DFT results

Sc2ZnPb [P4/mmm] by r2SCAN → D(E) averaged from about 0.2 eV below to about 0.2 eV above E_F 0.576 states/eV per atom, Fermi velocity averaged over the Fermi surface 3.391 10⁵ m/s
Ag2CuMo2 [No. 107] by RPBE → calculated VBM–CBM gap 0.00 eV
Cu3Sn [P63/mmc], +3% uniaxial strain along [1-100] by LDA → calculated VBM–CBM gap 0.00 eV [experimental value: unstrained Cu3Sn (phase not stated): band gap 0 eV (a metal, no gap)]
BaHf2O5 [No. 12] by PBEsol → formation energy per atom -3.47 eV per atom
Cd2NbO6Y [No. 225] by LDA → lowest zone-centre optic mode frequency (negative when imaginary) -328.5 cm⁻¹
AgF3K [No. 140] by PBE → D(E) averaged from about 0.2 eV below to about 0.2 eV above E_F 0.249 states/eV per atom
Br5Na2Rb3 [No. 139], +3% biaxial strain parallel to (001) by PBE → V/N 39.6 Å³ per atom
Li2O6SbTa [No. 146], +0.5% biaxial strain parallel to (0001) by PET-OMAD-S (machine-learned potential) → V/N 10.5 Å³ per atom
C15 Bi2Rb, -1% biaxial strain parallel to (001) by revTPSS (remark: doubtful: the k-mesh, or the interpolation on it, may be too coarse) → D(E) averaged from about 0.2 eV below to about 0.2 eV above E_F 0.645 states/eV per atom
LaSbSeZn [No. 129] by PBE → lowest zone-centre optic mode frequency (negative when imaginary) 38.89 cm⁻¹
rhombohedral AlBiO3, [0001]–[1-100] shear strain: +3.6% by PBE → strain energy per atom 2.523 meV per atom, shear component of the stress tensor 1.978 GPa
AlInSb2 [No. 31], +1.5% biaxial strain parallel to (100) by SevenNet-l3i5 (machine-learned potential) → strain energy per atom 3.001 meV per atom, mean in-plane stress (negative in compression) 0.967 GPa
Mo2NbSe8Ta, 2D slab, in-plane uniaxial ε = -0.75%, ⊥ shortest lattice translation by PBE → in-plane lateral strain 0.174 %
CuO2Sc [No. 123] by LDA+U → D(E) averaged from about 0.2 eV below to about 0.2 eV above E_F 0.279 states/eV per atom, Fermi velocity averaged over the Fermi surface 5.139 10⁵ m/s
AlCTaZr [No. 156] by optB88-vdW (remark: doubtful: it includes the strain energy of another functional's geometry) → ΔE relative to the P-3m1 configuration -14.88 meV per atom
Co2FeNi3 [No. 12], P = 5 GPa by LDA → magnetization M 1.26 μB per atom
GaInSb2Te6, 2D slab by PBEsol → mean nearest-neighbour distance 2.861 angstrom, vertical height h between the lowest and highest atoms 7.179 angstrom, lattice parameter along the a axis 4.139 angstrom, b-axis lattice constant 7.316 angstrom, mean Ga-site bond distance (CN = 6) 2.935 angstrom
Co8Ga2NiSm [No. 141] by PBE → formation energy per atom -0.14 eV per atom
In2S3 [No. 167] by GW (G₀W₀@PBEsol) → calculated VBM–CBM gap 1.14 eV [experimental value: In2S3 (β, I41/amd): band gap 2.1 eV (indirect)]
AgAlOSe [No. 160] by PBE+D3 (remark: doubtful: it includes the strain energy of another functional's geometry) → formation energy per atom -1.11 eV per atom
FeSe2 [No. 194] by LDA (remark: doubtful: it includes the strain energy of another functional's geometry) → ΔE (vs. Pnnm phase) 257.9 meV per atom
AsP [No. 160] by LDA (remark: doubtful: it relaxed to a cell whose proportions differ from the given one's by over 8%) → formation energy per atom 0.02 eV per atom
Mo2ReS8Ta [No. 10] by r2SCAN (remark: doubtful: it includes the strain energy of another functional's geometry) → formation energy per atom -0.70 eV per atom
Cr2Eu2MoSi4 [No. 14] by PBE+U → lattice parameter along the a axis 7.036 angstrom, b-axis lattice constant 6.860 angstrom, cell parameter along the c axis 6.875 angstrom, β (conventional cell) 109.2 °